Relaxed structures from a DFT study of the P vacancy at the In core of the 90° Shockley partial in InP (F-43m)

They can include metastable forms and reference structures, such as a clean host or a free molecule. Learned potentials proposed many of the starting structures, and made any amorphous part.

The defect in the dipole's cell (In288P287, charge +3), relaxed in r2SCAN:
575
Lattice="20.4103 -20.5032 0.021 22.9027 20.5032 -0.0398 0 0 16.707" pbc="T T T"
In 23.618 -16.657 0.018
P 16.285 -14.092 0.012
P 23.515 -14.101 0.009
In 25.896 -13.21 0.012
P 11.415 -10.68 0.024
P 25.876 -10.662 0.005
In 13.833 -9.799 0.019
P 21.136 -7.267 0
P 28.301 -7.258 0.004
P 13.877 -7.207 0.009
In 8.932 -6.406 0.011
In 16.324 -6.386 0.017
In 23.547 -6.403 -0.001
In 30.701 -6.421 0.023
P 30.781 -3.858 0.009
P 37.698 -3.919 0.001
P 16.446 -3.817 0.028
In 18.908 -2.977 0.01
P 19.268 -0.433 0.049
In 1.127 0.427 0.003
In 8.099 0.427 0.006
In 21.706 0.443 0.003
P 36.887 2.935 -0.006
P 22.056 2.986 -0.005
P 15.033 3.153 -0.007
In 17.412 3.944 0
In 24.481 3.862 -0.01
P 24.59 6.416 -0.005
P 31.88 6.352 0.039
P 17.45 6.473 0.006
In 34.306 7.234 -0.006
In 19.846 7.303 -0.003
In 27.013 7.256 0.001
P 12.648 9.815 -0.012
P 19.842 9.847 0.004
P 27.044 9.817 -0.005
In 15.045 10.649 0.034
In 22.239 10.701 -0.009
In 29.463 10.661 0.008
P 29.427 13.228 -0.016
P 22.18 13.256 -0.015
In 17.395 14.038 -0.003
In 24.581 14.103 -0.023
In 19.645 17.5 -0.031
P 3.563 -0.442 0.066
In 14.725 0.634 0.127
In 31.865 3.772 0.112
P 15.008 13.192 0.09
In 33.186 -3.08 0.289
In 12.078 0.882 0.78
P 33.939 -0.61 0.901
P 36.013 -0.624 1.741
P 12.695 -3.626 2.001
P 30.04 -0.496 2.004
P 22.937 -0.435 2.047
In 25.382 0.445 1.985
In 40.873 0.449 2.045
P 11.439 3.014 2.027
In 9.056 7.297 2.035
P 17.637 -17.506 2.092
In 20.046 -16.649 2.1
P 19.918 -14.095 2.096
P 27.095 -14.089 2.083
In 15.029 -13.275 2.101
In 22.322 -13.243 2.097
P 15.035 -10.689 2.101
P 22.287 -10.686 2.091
P 29.448 -10.671 2.081
In 31.854 -9.878 2.087
In 10.211 -9.795 2.115
In 17.465 -9.837 2.095
In 24.685 -9.823 2.092
P 17.518 -7.266 2.098
P 24.718 -7.268 2.087
P 31.843 -7.346 2.094
P 10.22 -7.197 2.101
In 19.948 -6.416 2.091
In 27.117 -6.418 2.088
In 12.647 -6.292 2.064
P 20.095 -3.854 2.089
P 27.22 -3.861 2.076
P 5.199 -3.837 2.099
In 36.516 -3.136 2.104
In 22.524 -2.976 2.078
In 29.618 -3.037 2.093
In 7.6 -2.939 2.085
In 15.26 -2.882 2.097
In 4.803 0.427 2.142
P 4.413 2.969 2.075
P 18.487 2.987 2.094
P 25.699 2.99 2.065
In 35.548 3.711 2.08
In 28.159 3.819 2.073
In 6.779 3.866 2.058
In 20.893 3.856 2.088
In 13.796 3.972 2.062
P 35.508 6.311 2.071
P 20.997 6.411 2.087
P 28.236 6.386 2.083
P 13.841 6.496 2.077
In 30.673 7.223 2.133
In 16.249 7.289 2.093
In 23.401 7.279 2.085
P 16.246 9.826 2.116
P 23.428 9.836 2.083
P 30.699 9.807 2.097
In 18.639 10.678 2.094
In 25.839 10.687 2.081
P 18.588 13.226 2.096
P 25.799 13.249 2.07
In 20.974 14.094 2.078
In 28.209 14.104 2.068
P 20.845 16.649 2.06
In 23.23 17.515 2.052
P 22.879 20.064 2.059
In 34.225 -6.526 2.224
P 7.279 -0.398 2.248
In 18.116 0.448 2.158
P 15.661 -0.361 2.27
P 33.032 2.882 2.251
P 34.166 -3.991 2.412
In 32.347 0.414 2.647
In 28.82 0.426 4.039
In 37.095 0.428 3.992
P 26.429 -0.439 4.13
P 39.581 -0.433 4.058
P 7.945 3.002 4.143
P 14.929 3.025 4.13
In 39.297 3.836 4.133
In 10.263 3.973 4.135
P 10.272 6.496 4.115
P 24.449 16.651 4.144
In 19.644 17.531 4.136
P 21.252 -17.52 4.184
In 23.647 -16.663 4.187
P 16.279 -14.105 4.183
P 23.516 -14.111 4.183
In 18.699 -13.251 4.182
In 25.906 -13.252 4.177
P 11.416 -10.691 4.199
P 18.677 -10.688 4.181
P 25.858 -10.704 4.177
In 28.249 -9.865 4.173
In 13.826 -9.784 4.176
In 21.091 -9.836 4.179
P 21.138 -7.276 4.177
P 28.247 -7.327 4.177
P 13.855 -7.182 4.161
In 30.658 -6.585 4.189
In 8.972 -6.368 4.194
In 16.315 -6.39 4.178
In 23.545 -6.407 4.174
P 30.637 -4.064 4.167
P 37.709 -3.894 4.206
P 16.436 -3.822 4.174
P 23.68 -3.85 4.168
P 8.918 -3.75 4.193
In 11.421 -3.273 4.167
In 3.946 -2.994 4.188
In 18.911 -2.99 4.175
In 26.088 -2.986 4.163
P 19.356 -0.454 4.18
P 3.609 -0.446 4.206
In 1.182 0.435 4.167
In 21.793 0.44 4.155
P 29.35 2.945 4.185
P 22.071 2.988 4.17
P 36.857 2.97 4.15
In 17.321 3.873 4.166
In 24.497 3.854 4.157
P 31.875 6.344 4.246
P 17.41 6.419 4.181
P 24.603 6.414 4.167
In 34.307 7.219 4.166
In 12.661 7.33 4.158
In 19.811 7.271 4.172
In 27.025 7.265 4.168
P 19.829 9.82 4.178
P 27.06 9.832 4.167
P 12.642 9.856 4.173
In 15.054 10.637 4.211
In 22.227 10.686 4.172
In 29.48 10.687 4.178
P 22.178 13.242 4.165
P 29.458 13.268 4.16
In 17.398 14.056 4.19
In 24.578 14.095 4.16
In 8.638 0.505 4.289
In 14.23 0.541 4.276
In 31.848 3.764 4.335
P 15.028 13.17 4.267
In 32.923 -3.119 4.491
P 32.245 -0.631 5.129
In 11.425 0.509 5.273
P 30.165 -0.631 5.949
P 36.126 -0.499 6.135
In 40.838 0.437 6.148
P 11.443 2.989 6.146
In 29.579 -3.125 6.241
P 15.687 -0.409 6.204
In 18.176 0.44 6.232
In 25.339 0.458 6.247
In 28.123 3.849 6.246
In 6.802 3.866 6.235
In 13.766 3.96 6.151
P 13.834 6.481 6.246
In 9.073 7.291 6.219
P 25.803 13.244 6.248
P 20.843 16.659 6.227
In 23.231 17.525 6.229
P 22.878 20.075 6.193
P 17.616 -17.515 6.263
In 20.035 -16.662 6.268
P 19.908 -14.105 6.272
P 27.107 -14.089 6.264
In 22.314 -13.253 6.269
In 15.071 -13.23 6.271
P 15.05 -10.657 6.26
P 22.279 -10.695 6.269
P 29.454 -10.674 6.263
In 31.854 -9.861 6.292
In 10.211 -9.802 6.29
In 17.478 -9.823 6.267
In 24.677 -9.833 6.261
P 17.525 -7.257 6.259
P 24.706 -7.28 6.265
P 31.843 -7.326 6.302
P 10.222 -7.204 6.285
In 19.954 -6.414 6.264
In 27.107 -6.449 6.268
In 12.658 -6.342 6.276
P 20.099 -3.854 6.26
P 27.185 -3.897 6.263
P 5.207 -3.846 6.273
P 12.724 -3.708 6.298
In 15.262 -2.954 6.272
In 22.528 -2.979 6.258
In 36.508 -3.045 6.277
In 7.607 -2.949 6.311
P 7.247 -0.416 6.263
P 22.919 -0.437 6.259
In 4.801 0.433 6.278
P 4.431 2.976 6.251
P 18.466 2.986 6.258
P 25.677 3 6.256
In 35.642 3.837 6.28
In 20.887 3.853 6.254
P 20.992 6.408 6.259
P 28.225 6.409 6.265
P 35.557 6.399 6.256
In 30.658 7.25 6.311
In 16.24 7.282 6.264
In 23.401 7.272 6.254
P 16.243 9.82 6.3
P 23.429 9.83 6.258
P 30.693 9.827 6.275
In 18.64 10.665 6.267
In 25.841 10.681 6.257
P 18.597 13.212 6.268
In 20.977 14.102 6.25
In 28.214 14.097 6.256
In 34.236 -6.518 6.37
P 33.22 2.939 6.432
P 34.189 -3.977 6.487
In 33.844 0.463 6.821
P 11.014 -0.322 7.991
In 29.12 0.434 8.191
In 37.367 0.403 8.168
In 10.297 3.905 8.234
In 25.904 -13.209 8.333
P 25.878 -10.661 8.347
In 28.277 -9.815 8.349
P 13.887 -7.236 8.34
P 16.462 -3.841 8.344
P 23.688 -3.842 8.349
In 18.922 -2.992 8.348
In 26.098 -2.962 8.344
In 11.302 -2.867 8.327
P 19.31 -0.448 8.333
P 26.627 -0.434 8.258
P 39.758 -0.45 8.277
In 1.173 0.433 8.331
In 8.446 0.446 8.323
In 21.74 0.442 8.331
In 15.045 0.677 8.337
P 36.885 2.935 8.347
P 7.963 2.979 8.325
P 22.057 2.988 8.343
P 29.385 2.973 8.312
P 14.899 3.158 8.316
In 17.354 3.91 8.344
In 24.484 3.867 8.341
In 39.3 3.851 8.324
P 10.27 6.441 8.296
P 24.593 6.421 8.349
In 12.653 7.287 8.338
In 19.825 7.283 8.35
P 12.649 9.815 8.348
P 27.053 9.829 8.35
In 22.233 10.695 8.346
P 22.184 13.252 8.34
P 29.454 13.254 8.345
In 24.587 14.105 8.336
P 24.465 16.664 8.318
In 19.644 17.498 8.322
P 21.25 -17.52 8.353
In 23.645 -16.659 8.353
P 16.282 -14.092 8.364
P 23.524 -14.102 8.353
In 18.703 -13.242 8.362
P 11.414 -10.683 8.383
P 18.674 -10.678 8.361
In 13.838 -9.82 8.356
In 21.09 -9.829 8.357
P 21.135 -7.267 8.358
P 28.302 -7.264 8.357
In 8.964 -6.369 8.378
In 16.331 -6.41 8.351
In 23.546 -6.404 8.354
In 30.7 -6.422 8.379
P 30.779 -3.859 8.365
P 37.697 -3.921 8.354
P 8.898 -3.795 8.381
In 3.969 -2.98 8.368
P 3.629 -0.432 8.366
P 17.417 6.444 8.357
P 31.88 6.351 8.395
In 34.305 7.232 8.35
In 27.017 7.265 8.355
P 19.834 9.831 8.358
In 15.045 10.648 8.389
In 29.473 10.682 8.365
P 15.007 13.19 8.445
In 17.394 14.037 8.351
In 31.865 3.771 8.468
In 33.184 -3.081 8.644
P 33.934 -0.611 9.257
P 36.009 -0.624 10.095
In 11.602 0.63 10.235
P 12.729 -3.765 10.32
In 25.377 0.445 10.341
P 17.64 -17.503 10.44
In 20.051 -16.647 10.441
P 19.92 -14.092 10.446
P 27.091 -14.055 10.416
In 22.325 -13.241 10.44
P 22.286 -10.685 10.443
P 29.453 -10.681 10.43
In 31.855 -9.879 10.447
In 24.686 -9.825 10.439
P 24.717 -7.269 10.441
P 31.843 -7.347 10.449
In 12.656 -6.351 10.404
In 19.943 -6.414 10.446
In 27.116 -6.421 10.44
P 27.219 -3.863 10.432
P 20.087 -3.849 10.445
In 15.229 -2.988 10.41
In 22.52 -2.976 10.433
In 29.616 -3.037 10.449
P 30.036 -0.497 10.363
P 22.927 -0.434 10.403
In 4.854 0.438 10.439
In 18.217 0.442 10.439
In 40.875 0.452 10.38
P 4.418 2.975 10.42
P 18.47 2.989 10.431
P 25.699 2.99 10.415
P 11.382 3.119 10.412
In 35.548 3.71 10.434
In 28.158 3.819 10.426
In 6.767 3.912 10.383
In 20.888 3.86 10.429
P 35.509 6.309 10.425
P 20.993 6.412 10.439
P 28.236 6.387 10.436
P 13.83 6.471 10.439
In 9.067 7.285 10.38
In 23.401 7.282 10.437
P 23.433 9.841 10.436
In 18.635 10.67 10.448
In 25.845 10.697 10.436
P 18.586 13.219 10.448
P 25.816 13.261 10.426
In 20.972 14.091 10.43
In 28.23 14.124 10.433
P 20.844 16.647 10.411
In 23.229 17.515 10.401
P 22.882 20.064 10.369
In 15.03 -13.276 10.454
P 15.034 -10.691 10.452
In 10.205 -9.792 10.474
In 17.462 -9.833 10.451
P 17.511 -7.26 10.454
P 10.219 -7.2 10.464
P 5.239 -3.813 10.462
In 36.515 -3.135 10.457
In 7.655 -2.918 10.49
P 7.352 -0.361 10.501
P 15.749 -0.444 10.453
In 13.783 3.947 10.465
In 30.671 7.225 10.487
In 16.239 7.275 10.453
P 16.241 9.814 10.471
P 30.697 9.809 10.452
In 34.225 -6.527 10.579
P 33.033 2.88 10.606
P 34.165 -3.992 10.766
In 32.345 0.413 11.004
P 12.36 -0.506 12.343
In 37.102 0.429 12.343
P 39.59 -0.43 12.402
In 28.812 0.426 12.396
P 21.241 -17.52 12.529
In 23.634 -16.658 12.528
P 16.28 -14.1 12.539
P 23.513 -14.107 12.53
In 18.701 -13.246 12.535
In 25.9 -13.244 12.524
P 18.674 -10.682 12.538
P 25.856 -10.697 12.527
In 28.25 -9.868 12.521
In 13.83 -9.791 12.536
In 21.09 -9.833 12.533
P 21.131 -7.27 12.535
P 28.247 -7.329 12.528
P 13.857 -7.2 12.522
In 30.657 -6.583 12.543
In 16.305 -6.379 12.536
In 23.541 -6.409 12.529
P 30.637 -4.063 12.521
P 16.417 -3.802 12.535
P 23.672 -3.849 12.525
In 3.94 -2.989 12.534
In 11.595 -2.988 12.481
In 18.894 -2.982 12.528
In 26.081 -2.987 12.517
P 3.581 -0.442 12.477
P 19.315 -0.44 12.546
P 26.418 -0.439 12.489
In 1.161 0.435 12.481
In 21.767 0.441 12.506
P 29.348 2.943 12.538
P 14.934 3.016 12.515
P 22.068 2.988 12.51
P 36.861 2.971 12.502
P 7.864 3.125 12.511
In 39.301 3.84 12.484
In 17.34 3.868 12.532
In 24.496 3.856 12.504
P 17.408 6.412 12.538
P 24.606 6.417 12.517
P 10.256 6.514 12.49
In 34.307 7.218 12.52
In 12.655 7.314 12.53
In 19.811 7.267 12.529
In 27.029 7.273 12.52
P 12.643 9.843 12.529
P 19.828 9.817 12.532
P 27.071 9.843 12.519
In 22.225 10.685 12.525
In 29.492 10.713 12.531
P 22.176 13.24 12.517
P 29.497 13.298 12.516
In 17.397 14.055 12.542
In 24.577 14.096 12.51
P 24.444 16.652 12.493
In 19.643 17.532 12.485
P 11.417 -10.694 12.551
In 9.011 -6.277 12.555
P 37.708 -3.895 12.557
P 9.041 -3.661 12.558
In 14.708 0.487 12.588
In 10.232 3.995 12.554
P 31.875 6.343 12.598
In 15.053 10.633 12.567
P 15.028 13.166 12.619
In 8.304 0.611 12.692
In 31.847 3.763 12.688
In 32.923 -3.118 12.845
P 32.245 -0.631 13.484
In 10.765 0.593 13.98
P 30.164 -0.631 14.303
P 36.134 -0.497 14.488
In 40.842 0.436 14.496
P 22.884 20.079 14.535
P 17.613 -17.516 14.616
In 20.031 -16.662 14.619
P 19.909 -14.105 14.624
P 27.079 -14.056 14.633
In 22.316 -13.254 14.623
In 15.073 -13.223 14.63
P 22.28 -10.696 14.622
P 29.449 -10.662 14.62
P 15.048 -10.648 14.628
In 31.853 -9.86 14.643
In 10.209 -9.796 14.636
In 17.475 -9.809 14.625
In 24.679 -9.837 14.619
P 24.706 -7.283 14.618
P 10.223 -7.203 14.635
P 17.513 -7.239 14.624
In 27.107 -6.45 14.619
In 19.945 -6.403 14.622
In 12.658 -6.337 14.631
P 5.192 -3.856 14.616
P 27.184 -3.898 14.614
P 20.08 -3.84 14.62
In 29.578 -3.124 14.594
In 22.514 -2.974 14.614
In 36.51 -3.044 14.63
In 7.59 -2.937 14.613
P 6.975 -0.441 14.619
P 22.883 -0.429 14.622
In 4.604 0.426 14.627
In 18.162 0.446 14.649
In 25.314 0.457 14.602
P 4.372 2.981 14.612
P 11.437 3.017 14.574
P 18.493 2.988 14.614
P 25.669 2.999 14.606
In 28.117 3.847 14.598
In 35.646 3.838 14.633
In 6.726 3.907 14.622
In 13.813 3.903 14.612
In 20.904 3.854 14.604
P 13.835 6.442 14.6
P 20.999 6.409 14.613
P 28.222 6.407 14.616
P 35.56 6.4 14.61
In 9.052 7.306 14.588
In 16.235 7.272 14.63
In 23.406 7.271 14.606
P 23.43 9.829 14.61
P 30.693 9.825 14.625
In 18.637 10.663 14.62
In 25.841 10.677 14.607
P 18.594 13.21 14.62
P 25.796 13.238 14.597
In 20.974 14.101 14.601
In 28.206 14.091 14.595
P 20.838 16.659 14.578
In 23.224 17.526 14.576
P 31.845 -7.325 14.653
In 34.237 -6.517 14.722
P 12.739 -3.743 14.656
In 15.244 -2.946 14.655
P 15.713 -0.409 14.724
In 30.656 7.249 14.662
P 16.241 9.812 14.653
P 34.192 -3.976 14.839
P 33.222 2.939 14.785
In 33.849 0.464 15.173
P 10.436 -0.521 16.285
In 29.116 0.435 16.542
In 37.375 0.403 16.523
In 11.239 -2.95 16.619
P 26.621 -0.433 16.605
P 39.77 -0.447 16.634
P 21.228 -17.523 16.715
In 18.705 -13.243 16.715
P 18.676 -10.678 16.711
In 21.092 -9.829 16.71
In 28.271 -9.808 16.706
P 8.835 -3.846 16.707
P 23.687 -3.841 16.698
In 3.947 -2.985 16.707
In 26.096 -2.962 16.695
P 7.931 2.99 16.672
P 29.383 2.974 16.664
In 39.302 3.85 16.68
In 10.271 3.937 16.655
P 10.258 6.466 16.662
In 12.656 7.285 16.685
P 24.448 16.659 16.666
